Computed values

| Compound | Space group | Case | Theory | Remark | Common logarithm of the equilibrium pair formation constant at 100 °C (pairs over the product of unbound solutes, each normalised per host atom, at infinite dilution) | Common logarithm of the equilibrium pair formation constant at 400 °C (pairs over the product of unbound solutes, each normalised per host atom, at infinite dilution) |
|---|---|---|---|---|---|---|
| Cu (copper) | #225 | N_i–P_Cu defect pair, 108-atom host supercell | PBEsol on rescaled r2SCAN geometries | not checked against measurements; only an order of magnitude, with no vibrational entropy | 6.8 | 4.1 |
| CuAl$_{2}$ (copper dialuminide) | #140 | pair of substitutional titanium (replacing aluminum) and interstitial hydrogen atoms, θ-phase supercell with 96 lattice sites | PBEsol on rescaled r2SCAN geometries | not checked against measurements; the interaction reaches far, so further shells and periodic images may matter; only an order of magnitude, with no vibrational entropy | 4.0 | 2.7 |
| Ag (silver) | #225 | substitutional In-Pd pair (both on Ag sites), 108-atom host supercell | RPBE on rescaled r2SCAN geometries | not checked against measurements; only an order of magnitude, with no vibrational entropy | 2.3 | 1.8 |
| Al (aluminum) | #225 | pair of Ti atoms, each substituting for Al,, 108-atom host supercell | RPBE on rescaled r2SCAN geometries | not checked against measurements; takes r2SCAN's k-mesh correction, which is too large for this functional; only an order of magnitude, with no vibrational entropy | 2.2 | 1.6 |